Simulation summary

monoclinic CaPb4Te2Se3 (Cm) | WC (remark: doubtful: it includes the strain energy of another functional's geometry) | formation energy: -0.79 eV atom⁻¹
orthorhombic Hf2Mn2N (Cmmm) | r²SCAN | net magnetization: 1.06 Bohr magnetons per atom